Calculated properties

| Crystal | Symmetry | System | Functional | r²SCAN adsorption energy E_ads of molecularly adsorbed H2O [eV] |
|---|---|---|---|---|
| (100)-oriented Rh2Ir2Si3As surface | Pc | - | r²SCAN | -0.70 |
| (001)-oriented NiCu26Ge3 surface | Pm | - | r²SCAN | -0.47 |
| (001)-oriented Nb2ReRuAu2 surface | P4mm | - | r²SCAN | -0.25 |
| (130)-oriented Ta3GaN surface | Cmcm | - | r²SCAN | -0.80 |
| (010)-oriented Ni4GaN surface | Cmmm | - | r²SCAN | -0.21 |
| (111)-oriented Li2Pt3P surface | P4332 | - | r²SCAN | -0.82 |
| Co2Ni2Pt5 | C2/m | (001) surface | r²SCAN | -0.27 |
| (100)-oriented Fe2Co6Al17Ge3 surface | Amm2 | - | r²SCAN | -0.76 |